We ran LAK on rhombohedral perovskite LAO and found that its electron effective mass is 0.71 m0.
When SiGeO4 (P63) is calculated with DFT-PBE, the electron effective mass is 0.55 m0.